Simulation summary

Calculations on gaseous Ru(NH2)2⁻ (quartet, anion of: diamidoruthenium) with r²SCAN-D4//ωB97X-D3(BJ) (remark: a structure keeps a stray imaginary mode) yield a ΔE_el(quartet → doublet) of 0.24 eV.
With r²SCAN-D4//ωB97X-D3(BJ), we obtain for gaseous Si2⁺ (quartet, cation of: disilicon) (remark: the doublet is spin-contaminated, so the true gap may differ much) a ΔE_el(quartet → doublet) of 0.20 eV.